- bare (001)-oriented monoclinic ZrO2 surface, ordered monolayer of the alcohol C18H38O (R-OH → RO* + H*, R = octadecyl, H* on a surface anion), 3.73 molecules per nm², 1 per cell: rev-vdW-DF2 (remark: this kind of calculation missed its lab check; such tilts were far too large) tilt of the tails from the surface normal 50 degrees